RhBO₃ (space group P6₃22) / r²SCAN / r2SCAN-BTE κl ∥ a at 300 K: 44.65 W/mK / lattice thermal conductivity along the b axis at 300 K (BTE, r2SCAN): 44.65 W/mK / c-axis lattice thermal conductivity at 300 K from the Boltzmann transport equation with r2SCAN: 46.59 W/mK / phonon mean free path at 50% cumulative lattice thermal conductivity at 300 K (BTE, r2SCAN): 127.4 nm / Tr(κL)/3 of the isotopically pure material at 300 K (BTE, r2SCAN functional): 45.58 W/mK / 4-phonon to total scattering rate ratio for heat-carrying modes (phonon BTE, r2SCAN, 300 K): 2.0 %
CuCdAuSiTe₄ (space group Pc) / r2SCAN+rVV10 / r2SCAN-BTE κl ∥ a at 300 K: 0.54 W/mK / lattice thermal conductivity along the b axis at 300 K (BTE, r2SCAN): 0.33 W/mK / c-axis lattice thermal conductivity at 300 K from the Boltzmann transport equation with r2SCAN: 0.39 W/mK / phonon mean free path at 50% cumulative lattice thermal conductivity at 300 K (BTE, r2SCAN): 19.0 nm / Tr(κL)/3 of the isotopically pure material at 300 K (BTE, r2SCAN functional): 0.43 W/mK / 4-phonon to total scattering rate ratio for heat-carrying modes (phonon BTE, r2SCAN, 300 K): 29.7 %
Sr₆ScAl(BO₃)₆ (space group R3̄) / r²SCAN / r2SCAN-BTE κl ∥ a at 300 K: 2.63 W/mK / lattice thermal conductivity along the b axis at 300 K (BTE, r2SCAN): 2.63 W/mK / c-axis lattice thermal conductivity at 300 K from the Boltzmann transport equation with r2SCAN: 3.47 W/mK / phonon mean free path at 50% cumulative lattice thermal conductivity at 300 K (BTE, r2SCAN): 25.5 nm / Tr(κL)/3 of the isotopically pure material at 300 K (BTE, r2SCAN functional): 2.93 W/mK / 4-phonon to total scattering rate ratio for heat-carrying modes (phonon BTE, r2SCAN, 300 K): 5.9 %
CsTmCoS₃ (space group Cmcm) / r2SCAN+rVV10 (remark: without scattering by spins) / r2SCAN-BTE κl ∥ a at 300 K: 4.58 W/mK / lattice thermal conductivity along the b axis at 300 K (BTE, r2SCAN): 1.00 W/mK / c-axis lattice thermal conductivity at 300 K from the Boltzmann transport equation with r2SCAN: 2.54 W/mK / Tr(κL)/3 of the isotopically pure material at 300 K (BTE, r2SCAN functional): 2.72 W/mK / lattice thermal conductivity along the most conductive direction at 300 K (BTE, r2SCAN): 4.58 W/mK